[PBEsol on r²SCAN geometries] Si on W's site in amorphous WN, mean over sites (remark: not checked against measurements; a learned potential made the glass): substitutional defect formation energy (bulk Si and bulk W reservoirs) = 0.47 eV